Simulation summary

sulfur on the Al sublattice at the Σ3 (112)[1-10] symmetric tilt grain boundary in NiAl with the CsCl structure, GB solute coverage = 1.24 atoms nm⁻²
functional: LAK + Landauer transport
remark: the same calculation in r2SCAN missed its lab check on pure metals' clean boundaries; may not be converged
additional specific resistance due to the solute: 0.176 fΩ m²
RA product: 0.482 fΩ m²
average probability of electron reflection: 33.5 %
Landauer conductance per unit area: 0.6950 ×10¹⁵ S/m²

gas-phase reaction Fe(OAc)3 → Fe(OAc)2 + OAc
functional: ωB97M-V//PBE0-D3(BJ)
remark: not checked against measurements
BDE at 298 K: 276.6 kJ mol⁻¹
reaction Gibbs free energy at 298 K and 1 bar: 221 kJ mol⁻¹
reaction Gibbs free energy at 500 K and 1 bar: 182 kJ mol⁻¹
reaction Gibbs free energy at 700 K and 1 bar: 144 kJ mol⁻¹